Q: What does r2SCAN+rVV10 give for the band of the O-H stretch of OH bonded to Ge (4 modes per cell) at the reacting site before the step O-H* + SiMe3(NMe2) → O-SiMe3* + HNMe2 on Ge(100)-(2×1) surface made up of H–Ge–Ge–OH dimers with all OH groups on one side of the row (in-plane cell area of 1.3 nm²)?
A: The mean length of the stretching bonds is 0.965 Å and the Cartesian force constant between the bond's two atoms (along the bond) is 48.8 eV/Å².

Task: estimate the ωB97M-V/SMD//B3LYP-D4 with 12 explicit outer waters result for the [Ga(OH)4]⁻ anion in water (tetrahedral shape, 2S + 1 = 1).
Answer: mean total intrinsic atomic orbital charge on the outer waters -0.34 e

Q: What does r2SCAN+rVV10 give for the reaction Si-O + H2 → Si-H + H-O of one molecule with one Si-O bond in H-containing amorphous SiOCN (11 at.% H, simulated as Si40O40N18C10H14) (at one 1.68 Å bond picked for a low transition state, with the attacked Si bonded to 2 O, 1 N and 1 C, and the leaving O to 2 Si at an angle of 153° to the bond, at the transition state) (remark: the glass is a bond-switching model)?
A: The Bader charge of the attacked Si is 2.96 e, the Bader charge of the leaving O is -1.50 e, the Bader charge of the molecule's attacking H is -0.54 e and the Bader charge of the transferred H is 0.46 e.

Task: estimate the ωB97M-V/C-PCM//B3LYP-D4 result for the aqueous reaction with reactants Br2 and In(OH)2(SbH2)(H2O) and products SbH2Br and InBr(OH)2(H2O) (non-ionized species at 1 mol·L⁻¹ in pure water, solvent not modeled explicitly) (remark: checked against only a few measurements).
Answer: Gibbs energy of reaction at 25 °C -225.9 kJ/mol

Q: What does rev-vdW-DF2 give for the surface reaction Al(CH2CHCH2)Cl_ads → Al(CH2CHCH2)_ads + Cl_ads on CoAl(110), Al/Co termination (remark: this method missed its lab check)?
A: The activation barrier from the adsorbed reactant is 0.36 eV.

Task: estimate the scalar-relativistic ωB97M-V result for an isolated neutral Se–Pb atom pair (collision treated classically, repulsive wall only, lowest state found, as a function of relative translational energy) (remark: not checked against measurements).
Answer: momentum-transfer cross section (at 100 eV) 5.15 Å², momentum-transfer cross section (at 300 eV) 3.35 Å², momentum-transfer cross section (at 1000 eV) 1.92 Å² and momentum-transfer cross section (at 3000 eV) 1.05 Å²

Q: What does r2SCAN + SOC give for LiZrSe2 [P-3m1] (r2SCAN structure) (remark: the lattice has imaginary phonons at 295 K in one or more functionals)?
A: The ballistic conductance per area (across the (0001) plane) is 0.187 ×10¹⁵ S/m², the ballistic conductance per area (across the (10-10) plane) is 0.523 ×10¹⁵ S/m², the ballistic conductance per area (across the (11-20) plane) is 0.521 ×10¹⁵ S/m² and the ballistic conductance per area (across the (10-11) plane) is 0.469 ×10¹⁵ S/m².

Q: What does HSE06 hybrid DFT give for interstitial P in beta-Si3N4 [P63/m] (remark: a lower state may be missing; a further charge may be stable; this method missed its lab check)?
A: The highest stable charge is 2 e and the lowest stable charge is -3 e.

Task: estimate the RPBE//r2SCAN+rVV10 result for the reaction Cl(g) → Cl(surface) on Cl-terminated Si(111) (one Cl per top Si atom) with 1.7 Cl per nm² additionally adsorbed (surface area of 1.15 nm² per cell) (remark: r2SCAN+rVV10 missed its lab check on metals; a rebuilt layer, which a real surface needn't reach).
Answer: mean reaction energy (from zero up to this coverage) -1.17 eV

Task: estimate the r2SCAN with HSE06 band edges result for substitutional Re on the In site in rhombohedral zinc indium gallium oxide (ZnInGaO4) [R3m, no. 160] (remark: a further charge may be stable).
Answer: highest stable charge 4 e and lowest stable charge 0.00 e

Q: What does PBEsol on HSE06 geometries give for the Ga self-interstitial in gallium phosphide (GaP) (charge 0, spin 1/2, about Cs symmetry, nucleus: Ga with 3 P at 2.38 to 2.62 Å and 4 Ga at 2.67 to 2.76 Å, part of the defect, 2.67 Å from the atom with the most spin) (remark: this charge is never the stable one; the state is in doubt; the isotropic part lacks core polarization)?
A: The isotropic ⁶⁹Ga hyperfine coupling a is 116 MHz and the axial ⁶⁹Ga hyperfine coupling b (A∥ = a + 2b) is 15.1 MHz.

Q: What does rev-vdW-DF2//r2SCAN+rVV10 give for the reaction NH3(g) → NH2* + H* (dissociative adsorption; NH2 goes to the Ga atom and H to the N atom) at two bonded surface atoms (bare Ga and bare N) on clean GaN(10-10) with its in-plane lattice constants changed by +3.0% (A = 1.40 nm² per surface cell) (remark: not checked against measurements)?
A: The adsorption energy before reaction (negative if bound) is -1.42 eV and the reaction energy (from the separated reactants to the product) is -1.73 eV.

Q: What does transition-state theory on rev-vdW-DF2//r2SCAN+rVV10 give for the reaction thiophene → C4H3S* + H* (by C-H scission) on clean W(110) (1.13 nm² slab cell, gas phase at 10 Pa) (remark: this method missed its lab check on sticking probabilities; assumes that the H is carried off; with estimated vibrations)?
A: The log10 of the net rate per site in s⁻¹, ignoring competing reactions (150 °C) is 3.8, the log10 of the net rate per site in s⁻¹, ignoring competing reactions (250 °C) is 4.4, the log10 of the net rate per site in s⁻¹, ignoring competing reactions (350 °C) is 4.4 and the log10 of the net rate per site in s⁻¹, ignoring competing reactions (450 °C) is 4.3.

Q: What does r2SCAN + Boltzmann transport with a constant relaxation time give for orthorhombic Lu-Pt-Al compound LuPtAl [Pnma, no. 62] (structure optimized with r2SCAN, axes chosen so that c > a > b) (remark: this method missed its lab check on Hall coefficients for a constant mean free path; the mean Hall coefficient's sign depends on the scattering that is assumed)?
A: The ordinary weak-field Hall coefficient at 295 K (negative if electron-like) (field along a) is 3.75 ×10⁻¹⁰ m³/C, the ordinary weak-field Hall coefficient at 295 K (negative if electron-like) (field along b) is 3.52 ×10⁻¹⁰ m³/C, the ordinary weak-field Hall coefficient at 295 K (negative if electron-like) (field along c) is 3.72 ×10⁻¹⁰ m³/C and the ordinary weak-field Hall coefficient at 295 K (negative if electron-like) (averaged over directions) is 3.66 ×10⁻¹⁰ m³/C.

Q: What does optB88-vdW//r2SCAN+rVV10 give for the reaction MoCp2H2 → MoH2(C5H5)* + C5H5* (MoCp2H2 = bis(cyclopentadienyl)dihydridomolybdenum) at a full inhibitor layer of bis(dimethylamino)dimethylsilane (bound by SiMe2(NMe2)2 → SiC4H12N* + C2H6N*; 1.1 per nm²) on bare TiN(100) (1.78 nm² cell) (remark: not checked against measurements; its electronic state is in doubt)?
A: The activation barrier (from the adsorbed state) is 2.34 eV.

Task: estimate the HSE06-D3(BJ)//r2SCAN+rVV10 result for the reaction Cl* + H* → HCl(g) (recombinative desorption) at two neighbouring top atoms (Ge-Cl and Ge-H) on otherwise H-saturated Si(111) (A = 1.15 nm² per surface cell) (remark: r2SCAN+rVV10 missed its lab check on barriers; a state with two lone dangling bonds may have a lower, spin-polarized form; the saddle may be that of another motion).
Answer: activation barrier 2.20 eV, reverse barrier (from the adsorbed products) 0.03 eV and overall barrier (largest rise from any state to a later one, desorption included) 2.50 eV

Task: estimate the r2SCAN+rVV10 result for H-adsorbed Pd(111) (θ = 15.3 H/nm², initially adsorbate-free surface) (surface area of 0.79 nm² per cell) (remark: its electronic state is in doubt; r2SCAN+rVV10's magnetism here may be an artefact; this method missed its lab check on level shifts).
Answer: work function 5.45 eV and change in work function from the unmodified surface 0.19 eV

Q: What does r2SCAN+rVV10//rev-vdW-DF2 give for the reaction cyclo[CCCHCHCH]* → CCHCHCHC* on Rh(211) (remark: not checked against measurements; the slab's lower magnetic state isn't used)?
A: The reaction energy (each species adsorbed separately) is -1.07 eV.

Q: What does rev-vdW-DF2 with spin-orbit coupling give for a 3-layer stack of MoSe2 in AbA BcB CaC stacking (sites lettered from the bottom, anions in capitals) (remark: not checked against measurements)?
A: The mean electrostatic potential at layer 2's atoms minus layer 1's (from the bottom) is -43.4 mV and the mean electrostatic potential at layer 3's atoms minus layer 2's (from the bottom) is -62.8 mV.

Task: estimate the r2SCAN meta-GGA result for the Cu-Cu contact between fcc (111) faces with interfacial S at 3 at/nm² (listed from the bottom up, close-packed rows parallel, the two leads twinned) (remark: an idealized interface).
Answer: net Bader charge per area of the S -2.3 e/nm²

Task: estimate the ωB97M-V/SMD//B3LYP-D4 result for the first transition state in the aqueous oxidation of the Si-Si bond of Si(SiH3)2F-SiH3 (a cluster model of silicon) by H2O2 (3 further explicit waters, etchant at 1 mol/L, multistep oxidation; at this point: Si-O forms and H transfer).
Answer: Si-Si Wiberg bond order (bond to the leaving group) 0.94, intrinsic atomic orbital charge on the central Si 0.57 e, intrinsic atomic orbital charge on the leaving Si 0.36 e and Si-O Wiberg bond order (forming bond) 0.34

Q: What does scalar-relativistic LDA give for an isolated neutral Be–Pb atom pair (spin-polarized (unrestricted), lowest state found) (remark: unlike r2SCAN's)?
A: The net number of unpaired spins (0.6 Å apart) is 0.00.

Task: estimate the B2GP-PLYP-D3(BJ)//ωB97X-D3(BJ) result for the gas-phase EI fragmentation CHFCl2 + e⁻ → [CHFCl]⁺ + Cl + 2e⁻ (remark: this method's mean absolute error is over its lab check's limit).
Answer: thermochemical threshold energy at 0 K 11.72 eV

Q: What does r2SCAN+rVV10 give for a substrate-free Hf0.5Zr0.5O2 film 6 cation layers thick, cut parallel to the (010) plane of the antipolar Pbca crystal (Miller indices referred to a 10.0 × 5.2 × 5.1 Å cell, alternating Hf and Zr planes, 5 H2O adsorbed per 51 Å² cell on each surface) (remark: not checked against measurements; some molecules are loosely bound and turn easily; sensitive to the arrangement of H)?
A: The mean bond length of O bound to 3 cations (at the face with the higher vacuum level) is 2.12 Å, the mean Bader charge of O bound to 3 cations (at the face with the higher vacuum level) is -1.33 e, the mean bond length of OH bound to 1 cation (at the face with the higher vacuum level) is 2.10 Å, the mean Bader charge of OH bound to 1 cation (at the face with the higher vacuum level) is -0.69 e, the mean bond length of OH bound to 2 cations (at the face with the higher vacuum level) is 2.15 Å and the mean Bader charge of OH bound to 2 cations (at the face with the higher vacuum level) is -0.67 e.